Computed values

L12 FePd₃ (#221), at 2.5 GPa by r²SCAN → magnetization M 1.1 μB per atom; vs observed: FePd3 (Cu3Au type, Pm-3m) at ambient pressure: saturation moment per atom = 1.09 μB (0 K, ordered state)
trigonal PbSrSc₄O₈ (#162), at the lattice parameters of BaSrSc₄O₈ by DSH → calculated direct gap E_g,dir 5.502 eV